First-principles data

We ran r2SCAN+rVV10 shifted to the HSE06 gap on Na2Pt(OH)6 (P-3) and found that its ordinary refractive index at 589 nm is 1.78 and its nc(589 nm) is 1.82. We ran r2SCAN shifted to the HSE06 gap on LiAgTc2O8 (P-3m1, no. 164) and found that its ordinary refractive index at 589 nm is 2.24 and its nc(589 nm) is 2.09.